Within r2SCAN, an In atom (bonded to 6 O; 3.49 Å from the defect) at an O vacancy holding one H (charge +1; as H on metal; the missing O was bonded to 2 In and 1 Ga; nearest metals Ga at 1.9 Å, In at 2.1 Å, In at 2.5 Å, Ga at 3.5 Å and In at 3.5 Å) in amorphous phase of InGaZnO4 (270 K/ps quench) (remark: such values missed their lab check, which had only other elements; a learned potential made the glass) is found to have a ¹¹⁵In C_Q of -211 MHz and a η_Q of 0.62.